Calculated properties

BiSiSe3 [R-3], calculated at 300 K | r2SCAN+rVV10 | median group speed of heat-carrying modes in the direction of poorest heat conduction: 1.1 km s⁻¹ | median relaxation time of heat-carrying phonons along the lowest-κ direction: 62 ps
TiOF2 [C222_1], calculated at 300 K | r2SCAN+rVV10 | phonon thermal conductivity along the a axis: 4.6 W m⁻¹ K⁻¹ | lattice thermal conductivity along the b axis: 2.8 W m⁻¹ K⁻¹ | c-axis phonon thermal conductivity kph: 6.7 W m⁻¹ K⁻¹
AuHoGe [P6_3mc] | HSE06 | ni(300 K): 1.4e+20 per cm³ | ni(600 K): 1.8e+20 per cm³ | ni(900 K): 2.3e+20 per cm³
SnGaBa2As [P2_1/m] | r2SCAN + spin-orbit coupling (remark: The undoped crystal's own electrons and holes change the coefficient by 10 μV/K or more up to 10¹⁹ per cm³ at 300 K, up to 10²⁰ at 600 K and up to 10²⁰ at 900 K, and the second set's often at heavier doping and lower temperature too. Those values hang on the gap, and on giving electrons and holes the same relaxation time. r2SCAN usually makes a gap too narrow. HSE06 gives these bands a gap of 0.22 eV) | smallest eigenvalue of the σ/τ tensor at zero doping and 300 K: 0.39 ×10¹⁸ per Ω m s | smallest eigenvalue of the σ/τ tensor at zero doping and 600 K: 1.3 ×10¹⁸ per Ω m s | smallest eigenvalue of the σ/τ tensor at zero doping and 900 K: 2.3 ×10¹⁸ per Ω m s
Sr5Si2N6 [C2/c], CB electrons | r2SCAN + spin-orbit coupling | absolute Seebeck coefficient S(T = 300 K) at doping level N = 1e+18 cm⁻³: -386 uV/K | absolute Seebeck coefficient S(T = 300 K) at doping level N = 1e+19 cm⁻³: -197 uV/K | absolute Seebeck coefficient S(T = 300 K) at doping level N = 1e+20 cm⁻³: -59 uV/K
Ti2CsCl7 [P2/c] | r2SCAN+U+rVV10 | vibrational contribution to the free energy at 50 K: 32 meV/atom | vibrational contribution to the free energy at 100 K: 27 meV/atom | vibrational contribution to the free energy at 200 K: 6 meV/atom | vibrational contribution to the free energy at 298 K: -25 meV/atom | vibrational contribution to the free energy at 600 K: -163 meV/atom | vibrational contribution to the free energy at 1000 K: -405 meV/atom
InHf2P3O12 [R-3c], calculated at 300 K | r2SCAN | phonon frequency below which 50% of the heat is carried for a grain size of 100 nm: 100 cm^-1 | phonon frequency below which 90% of the heat is carried for a grain size of 100 nm: 330 cm^-1
GeAsS [Pnna] | r2SCAN+rVV10 | average on-site force constant of Ge: 224 N/m | average on-site force constant of As: 154 N/m | average on-site force constant of S: 145 N/m
Li2CaHfF8 [I-4] | r2SCAN | electronic contribution to the dielectric constant: 2.24 | vibrational part of the static dielectric constant: 5.31 | optical refractive index: 1.50 | Δn: 0.022 | optical reflectivity at photon energies below Eg: 0.039 | electronic polarizability: 9.48 Å³ per formula unit
Th [Fm-3m] | PBEsol + spin-orbit coupling | total e–ph coupling constant: 0.48 | critical temperature for superconductivity: 0.58 K | Tc (anisotropic): 0.63 K | McMillan Tc: 0.64 K | Tc^AD: 0.65 K | SC gap: 0.088 meV; vs measured: superconducting temperature = 1.368 K (A1)
Pd5La [P6/mmm] | r2SCAN | electrical resistivity along the a axis at room temperature: 52 uOhm cm | electrical resistivity along the c axis at room temperature: 42 uOhm cm
LiGaGeO4 [R-3], at 600 K | r2SCAN | frequency at 50% cumulative lattice thermal conductivity: 49 cm^-1 | frequency at 90% cumulative lattice thermal conductivity: 134 cm^-1
SrIn2Se2S2 [Cccm], electrons | r2SCAN + spin-orbit coupling | absolute Seebeck coefficient S(T = 900 K) at doping level N = 1e+18 cm⁻³: -646 uV/K | absolute Seebeck coefficient S(T = 900 K) at doping level N = 1e+19 cm⁻³: -448 uV/K | absolute Seebeck coefficient S(T = 900 K) at doping level N = 1e+20 cm⁻³: -260 uV/K | absolute Seebeck coefficient S(T = 900 K) at doping level N = 1e+21 cm⁻³: -100 uV/K
Zn2AuBaGe [I4mm] | r2SCAN | plasma frequency along the a axis: 4.7 eV | Drude plasma energy ħω_p in the c direction: 5.2 eV
Ba3HfV2O9 [C2], at 300 K | r2SCAN+U | phonon frequency below which 50% of the heat is carried for a grain size of 100 nm: 74 cm^-1 | phonon frequency below which 90% of the heat is carried for a grain size of 100 nm: 252 cm^-1
alpha-TiNBr [Pmmn] | HSE06 + spin-orbit coupling | σ/τ (undoped, 900 K): 0.00043 ×10¹⁸ per Ω m s
In2CuAgTe2Se2 [C2] | r2SCAN+rVV10 | vibrational contribution to the free energy at 50 K: 20 meV/atom | vibrational contribution to the free energy at 100 K: 13 meV/atom | vibrational contribution to the free energy at 200 K: -15 meV/atom | vibrational contribution to the free energy at 298 K: -55 meV/atom | vibrational contribution to the free energy at 600 K: -222 meV/atom | vibrational contribution to the free energy at 1000 K: -503 meV/atom
BaBAsO5 [P3_121], CB electrons | r2SCAN + spin-orbit coupling | absolute Seebeck coefficient S(T = 600 K) at doping level N = 1e+18 cm⁻³: -505 uV/K | absolute Seebeck coefficient S(T = 600 K) at doping level N = 1e+19 cm⁻³: -309 uV/K | absolute Seebeck coefficient S(T = 600 K) at doping level N = 1e+20 cm⁻³: -133 uV/K
K2LiTiAs2 [Ibam], at 300 K | r2SCAN+rVV10 | phonon thermal conductivity along the a axis: 3.6 W m⁻¹ K⁻¹ | lattice thermal conductivity along the b axis: 1.8 W m⁻¹ K⁻¹ | c-axis phonon thermal conductivity kph: 4.9 W m⁻¹ K⁻¹
MnZn3F8 [Cm] | r2SCAN+U | vibrational contribution to the free energy at 50 K: 45 meV/atom | vibrational contribution to the free energy at 100 K: 42 meV/atom | vibrational contribution to the free energy at 200 K: 28 meV/atom | vibrational contribution to the free energy at 298 K: 4 meV/atom | vibrational contribution to the free energy at 600 K: -110 meV/atom | vibrational contribution to the free energy at 1000 K: -318 meV/atom
LaBaBS4 [P2_1/m] | r2SCAN | mean atomic volume: 23.2 Å³ per atom
Zn2Sn2Sb3P [C2], electrons | r2SCAN + spin-orbit coupling (remark: The undoped crystal's own electrons and holes change the coefficient by 10 μV/K or more up to 10¹⁹ per cm³ at 600 K and up to 10¹⁹ at 900 K, and the second set's often at heavier doping and lower temperature too. Those values hang on the gap, and on giving electrons and holes the same relaxation time. r2SCAN usually makes a gap too narrow. HSE06 gives these bands a gap of 0.55 eV) | absolute Seebeck coefficient S(T = 600 K) at doping level N = 1e+18 cm⁻³: -190 uV/K | absolute Seebeck coefficient S(T = 600 K) at doping level N = 1e+19 cm⁻³: -244 uV/K | absolute Seebeck coefficient S(T = 600 K) at doping level N = 1e+20 cm⁻³: -120 uV/K
chalcopyrite CuInSe2 [I-42d], Se 3d core level, reference: 2H-NbSe2, in space group 194 | r2SCAN | core-electron binding energy (CEBE) measured from the Fermi level: 54.21 eV | core-level shift (CLS): 1.11 eV | ΔBE (initial-state contribution): 0.84 eV | final-state contribution to the CLS: 0.27 eV
CeSr2O4 [Pbam] | r2SCAN | energy above hull (E_hull): 0.0 meV/atom | cohesive energy: 6.04 eV/atom | ρ: 5.51 g/cm3